First-principles data

Task: estimate the r²SCAN result for a Sc_Y center (16-fold site) in Y3Ru3Ga8 [No. 12] (1/6 substitution).
Answer: electronic density of states near the Fermi level (within about 0.4 eV) 0.491 states/eV per atom

Q: What does HSE give for the (100) surface of Sr4Au2N [I4/mmm] (12.6 Å film)?
A: The electronic density of states near the Fermi level (within about 0.2 eV) is 0.417 states/eV per atom.

Task: estimate the DFT-LDA result for a 2D form of MoSSe [No. 160] (N = 4 layers).
Answer: hole effective mass m_h* harmonically averaged over directions 0.997 m_e

Q: What does GGA-PBEsol give for the (10-10) face of RbVBr3 [No. 194] (12.7 Å thick film)?
A: The ionization potential is 2.62 eV.

Task: estimate the GW (G0W0 from r2SCAN) result for a 2D form of tetragonal bismuth oxybromide [No. 129] (N = 2 layers).
Answer: computed band gap E_g 3.70 eV
Measurements on bulk BiOBr (P4/nmm) find a band gap of 2.75 eV (indirect).

Q: What does HSE give for Co2Ni5Pt3Cu6 [No. 1] (remark: doubtful: it includes the strain energy of another functional's geometry)?
A: The formation energy is -0.12 eV per atom.

Task: estimate the DFT-LDA result for an As_Pb center (11-fold site) in Ba3Pb5 [No. 63] (1/20 substitution).
Answer: electronic density of states near the Fermi level (within about 0.4 eV) 0.485 states/eV per atom

Q: What does r2SCAN+SOC give for Ag7Cu2 [No. 2] (remark: doubtful: it includes the strain energy of another functional's geometry)?
A: The formation energy is 0.07 eV per atom.

Task: estimate the r2SCAN+SOC result for the (1 0 0) face of CaMgBi [No. 139] (4.5 Å thick film).
Answer: computed direct band gap 0.229 eV

Q: What does DFT-LDA give for a neutral Bi-on-Te antisite (site 3 of 5) in a sheet of BiSb3SeTe5 (20-atom cell) (remark: doubtful)?
A: The vacuum work function is 5.11 eV.

Q: What does vdW-DF-C09 give for the (110) surface of BaScAgS2Se [Cmcm] (7.7 Å film)?
A: The electron affinity is 2.49 eV.

Q: What does MS2 give for a Pb_Ga center in WCr4Ga [No. 216] (1/4 substitution)?
A: The electronic density of states near the Fermi level (within about 0.4 eV) is 0.676 states/eV per atom.

Task: estimate the GGA-PBEsol result for the (1 0 0) face of Ag2H2F5 [No. 71] (7.1 Å thick film).
Answer: computed band gap E_g 0.50 eV

Q: What does MACE-MPA-0+D3(BJ) (machine-learned potential) give for the (0 1 0) face of BaPbHgO2Br2 [No. 8] (4.1 Å thick film)?
A: The E_surf is 0.43 J/m².

Q: What does r2SCAN+D3(BJ) give for a Mo_Si center in magnesium orthosilicate [No. 164] (1/6 substitution)?
A: The substitution energy is 5.11 eV.

Task: estimate the HSE result for the (10-11) face of Ba3Sr2In4 [No. 164] (4.6 Å thick film) (remark: doubtful: it includes the strain energy of another functional's geometry).
Answer: E_surf 0.45 J/m²

Task: estimate the r²SCAN result for Cu substituting for Pb (next to 5 S and 1 Se) in Pb7SnS6Se2 [P-1] (1 in 14).
Answer: substitution energy 1.46 eV

Q: What does mBEEF give for In2GaAl3As6 [No. 156]?
A: The computed width of the largest electronic gap close to E_F is 0.839 eV and the computed gap between the highest occupied and lowest unoccupied levels is 0.839 eV.

Task: estimate the HSE result for the (1 0 1) face of Ba3Ni2O6 [No. 139] (3.8 Å thick film).
Answer: ionization potential 4.92 eV

Q: What does r2SCAN+SOC give for Ba2Sr2Zn [No. 139]?
A: The electronic density of states near the Fermi level (within about 0.2 eV) is 1.161 states/eV per atom.

Task: estimate the DFT-LDA result for the (1 0 1) face of Ti2Cr [No. 139] (14.5 Å thick film).
Answer: electronic density of states near the Fermi level (within about 0.2 eV) 1.658 states/eV per atom

Q: What does SevenNet-0 (machine-learned potential) give for Mn12Ge2SnSi [Fm-3]?
A: The formation energy is -0.07 eV per atom.

Task: estimate the MS-PBEl result for the (1 1 0) face of ordered LaIn0.5Ga0.5 [No. 123] (10.7 Å thick film) (remark: doubtful: it includes the strain energy of another functional's geometry).
Answer: E_surf 0.79 J/m²

Q: What does DFT-LDA give for a V_O× center (site 3 of 4) in monazite-type calcium sulfate [No. 14] (vs. pure elements, 24 atoms/cell) (remark: doubtful: it includes the strain energy of another functional's geometry)?
A: The formation enthalpy is 3.20 eV.

Task: estimate the HSE result for the (100) surface of LuScO3 [Pnma] (11.3 Å film).
Answer: E_surf 1.39 J/m²

Q: What does GGA-PBEsol give for Bi substituting for Sb in InAlPSb [P3m1] (11.1% Bi)?
A: The electronic density of states near the Fermi level (within about 0.4 eV) is 0.146 states/eV per atom.

Q: What does r²SCAN give for a Si_Ga center in NaGaTe2 [No. 122] (1/8 substitution)?
A: The computed width of the largest electronic gap close to E_F is 1.285 eV and the computed gap between the highest occupied and lowest unoccupied levels is 0.188 eV.

Task: estimate the GGA-PBEsol result for the (100) surface of ZnIn5Ga4 [C2/m] (8.4 Å film) (remark: doubtful).
Answer: electronic density of states near the Fermi level (within about 0.2 eV) 0.473 states/eV per atom

Q: What does r²SCAN give for Si substituting for Ga (site 1 of 3) in a sheet of InGa3Se4 (16.7% Si)?
A: The height difference Δz between the highest and lowest atoms is 4.952 angstrom, the ⟨d⟩ from the doped site to its 4 NNs is 2.471 angstrom and the relative change in area per atom is 1.246 %.

Q: What does r2SCAN0 give for a Si_Bi center in MnBiSe2I [No. 12] (doped with 16.7% silicon) (remark: not the ground state; doubtful)?
A: The computed width of the largest electronic gap close to E_F is 2.537 eV and the computed gap between the highest occupied and lowest unoccupied levels is 2.537 eV.

Task: estimate the r²SCAN result for the (1 0 0) face of Ti2Pt2Pd [No. 127] (7.3 Å thick film).
Answer: average nearest-neighbor distance 2.594 angstrom, film thickness measured between the outermost atomic centers 5.919 angstrom and shortest interatomic distance 2.572 angstrom

Q: What does SG4 give for a K_Sr center in SrAgCu2Sb2 [No. 164] (1/4 substitution)?
A: The substitution energy is 1.55 eV.